First-principles data

Calculations on the reaction C4H9S* + H* → BuSH at a full inhibitor layer of butanethiol (bound by BuSH + NH2* → C4H9S* + NH3; 3.8 per nm²) on monoclinic HfO₂(001) (aminated, bridging NH₂: 3.8 nm⁻², bridging OH: 3.8 nm⁻²) (supercell area of 1.06 nm²) with transition-state theory on rev-vdW-DF2//r2SCAN+rVV10 (remark: r2SCAN+rVV10 missed its lab check on layers' densities and losses; a lower path may exist; the slab has a lower form) yield a common logarithm of the net per-site reaction rate in s⁻¹ at 150 °C, competition from other reactions ignored of 2.5, a common logarithm of the net per-site reaction rate in s⁻¹ at 250 °C, competition from other reactions ignored of 5.3, a common logarithm of the net per-site reaction rate in s⁻¹ at 350 °C, competition from other reactions ignored of 6.7 and a common logarithm of the net per-site reaction rate in s⁻¹ at 450 °C, competition from other reactions ignored of 7.7.

With transition-state theory on rev-vdW-DF2//r2SCAN+rVV10, we obtain for the reaction C2H5O* → C2H4 + O* + H* at a full inhibitor layer of ethanol (bound by EtOH → C2H5O* + ½ H2; 6.7 per nm²) on clean (100)-oriented TiN surface (supercell area of 1.78 nm²) (remark: r2SCAN+rVV10 missed its lab check on layers' densities and losses; with estimated vibrations) a forward Arrhenius activation energy at 250 °C of 2.07 eV, a log10 of the forward reaction rate constant in s⁻¹, T = 250 °C of -7.1 and a base-10 logarithm of the reverse rate coefficient in s⁻¹ at 250 °C of 8.6.

Calculations on the reaction HfCl4 → HfCl4* (between the inhibitors) at a full inhibitor layer of (dimethylamino)trimethylsilane (bound by SiMe3(NMe2) → SiC5H14N* + ½ H2; 2.0 per nm²) on bare (110) face of tungsten (in-plane cell area 1.48 nm², pressure of the gas 10 Pa) with transition-state theory on r2SCAN+rVV10 (remark: not checked against measurements; from a constrained structure, not a true saddle; the inhibitors move aside, over an unknown barrier; the top may be a constrained point on the way into the layer; with estimated vibrations) yield an Arrhenius activation energy for reaction from the adsorbed state (250 °C) of 0.23 eV and a base-10 logarithm of the Arrhenius A factor for reaction from the adsorbed precursor state in s⁻¹ at 250 °C of 11.6.

With transition-state theory on r2SCAN+rVV10, we obtain for bis(acetylacetonato)dicarbonylruthenium adsorbed on a full inhibitor layer of acetic acid (bound by AcOH + OH* → C2H3O2* + H2O; 0.7 per nm²) on methylated amorphous SiO₂ as a model for SiOCH, with 2.8 Si–CH₃ nm⁻² and 1.4 OH nm⁻² (supercell area of 1.45 nm²) (remark: not checked against measurements; crowded by its periodic images; one patch of a glass that a learned potential made; the slab may have a lower form; with estimated vibrations) an Arrhenius activation energy of molecular desorption at 250 °C of 0.84 eV, a log10 of the attempt frequency for molecular desorption in s⁻¹ at 250 °C of 18.7, a lg(k_des/s⁻¹), molecular desorption, T = 150 °C of 8.7, a lg(k_des/s⁻¹), molecular desorption, T = 250 °C of 10.6 and a lg(k_des/s⁻¹), molecular desorption, T = 350 °C of 11.9.

Calculations on the reaction Hf(MeCp)2Me2 → C14H19Hf* + H* (by C-H scission; Hf(MeCp)2Me2 = dimethylbis(methylcyclopentadienyl)hafnium) at a full inhibitor layer of (dimethylamino)trimethylsilane (bound by SiMe3(NMe2) → SiC5H14N* + ½ H2; 1.9 per nm²) on bare Ru(0001) (1.57 nm² cell, gas at 10 Pa) with transition-state theory on optB88-vdW//r2SCAN+rVV10 (remark: not checked against measurements; assumes that the H is carried off; the inhibitors move aside, over an unknown barrier; with estimated vibrations) yield a common logarithm of the net per-site reaction rate in s⁻¹ at 150 °C, competition from other reactions ignored of -7.2, a common logarithm of the net per-site reaction rate in s⁻¹ at 250 °C, competition from other reactions ignored of -6.5 and a common logarithm of the net per-site reaction rate in s⁻¹ at 350 °C, competition from other reactions ignored of -5.9.